First-principles data

compound	symmetry	case	functional	computed band gap [eV]
Ta5Pt3	Cmmm	-	HSE12s	0.00
NiSbTe	P2_13	-	HSEsol	0.00
Zr2S3OI4	P1	-	PBE0	3.32
Ti5Te4	I4/m	-	HSE06 hybrid DFT	0.00
Nb6WPd	I4/mmm	(100) surface, 11.4 Å film	r²SCAN+rVV10	0.00
Ta2Al3(100) surface	Fdd2	4.6 Å thin film	GGA-PBEsol	0.00
Ta5Te2	I4/mmm	2D sheet, 1 layer thick	HSE06+D3(BJ)	0.00
Ir3Zn2Ga(010) surface	Cmmm	12.7 Å thin film	DFT-LDA	0.00
Ca2CdI6	P-31m	2D sheet, 1 layer thick	TASK	4.16
MgHfZn	P4/nmm	(100) surface, 4.8 Å film	r2SCAN meta-GGA	0.00
Ag3Cu2	I4/mmm	-	r²SCAN+D4	0.00
In2Al2PSb2As	Cmm2	-	evGW0@PBEsol	0.76